Simulation summary

DFT-PBEsol gives the (001) surface of RhCo2 (space group P4/nmm) (10.4 Å film) a surface energy γ of 2.65 J m-2. rVV10 predicts that Pb<sub>4</sub>O<sub>2</sub>SBr<sub>2</sub> (space group C2/m) has a reciprocal of the direction-averaged inverse hole effective mass of 1.362 m₀. DFT (r2SCAN) predicts that Si-site As (As<sub>Si</sub>) (5-fold site) in CaZn<sub>4</sub>Si<sub>3</sub> (space group P4/mmm) (8.33% As) has a DOS near E<sub>F</sub> (about ±0.4 eV) of 0.168 states/eV per atom. hybrid DFT (HSE06) gives a (100) slab of YScGa (space group Pnma) (7.6 Å film) an ionization energy of 3.86 eV. AM05 predicts that Fe6Ga2B (space group P31m) has a DOS near E<sub>F</sub> (about ±0.4 eV) of 0.736 states/eV per atom, a spin polarization around the Fermi energy of -44.46 % and a maximum local spin moment of 2.417 μ_B. DFT (r2SCAN) gives the (100) surface of SrMn2C2 (space group I4/mmm) (3.5 Å film) a work function φ of 4.13 eV. DFT (r2SCAN) gives La substituting for Ba in BaCa2Mg (space group C2/m) (1 in 8) a cell length a of 8.193 Å, a b lattice parameter of 8.193 Å, a lattice constant c of 10.76 Å, an average distance from the dopant site to its 4 nearest neighbors of 3.382 Å and a lattice volume change on a per-atom basis of -1.840 %. vdW-DF3-opt2 gives a (001) slab of InP (space group P4<sub>2</sub>/mnm) (6.2 Å film) an ionization energy of 5.25 eV. Experimentally, InP (phase not stated) has an ionisation energy of 5.69 eV (photothreshold). DFT (r2SCAN) predicts that F-site S (S<sub>F</sub>) in elpasolite Cs<sub>2</sub>KCuF<sub>6</sub> (1 in 24) has a theoretical largest energy gap near the Fermi level of 0.570 eV and a theoretical E<sub>gap</sub> (HOMO-LUMO) of 0.000 eV. hybrid DFT (HSE06) predicts that a neutral Al vacancy (site 3 of 6) in ScInAl6N8 (space group P3m1) (48-atom cell, from the pure elements) (remark: doubtful: it includes the strain energy of another functional's geometry) has an energy of formation of 9.46 eV. MS-B86bl predicts that F-site H (H<sub>F</sub>) (site 2 of 3) in SbAuF<sub>6</sub> (space group P-1) (1 in 24) (remark: doubtful: it includes the strain energy of another functional's geometry) has a substitutional energy of 2.04 eV. PET-MAD-S 1.6 (machine-learned potential) predicts that CsAsF<sub>4</sub> (space group C2) (remark: without LO-TO splitting) has a highest phonon wavenumber at q = 0 (without LO–TO splitting) of 621 1/cm.